TaAl3 in I4/mmm, tetragonal, D0₂₂ structure, equibiaxial tensile loading of the (100) plane, plane normal stress-free
functional: r²SCAN
M_biaxial (small-strain limit): 298 GPa